{"compound": "Na6HF5", "space_group": "No. 12", "method": "r2SCAN", "band-gap shift per unit pressure [meV/GPa]": 116, "theoretical bandgap volume deformation potential α_V [eV]": -5.53, "theoretical hydrostatic deformation potential of the lowest direct gap (dE/d ln V) [eV]": -5.56, "B [GPa]": 47.8}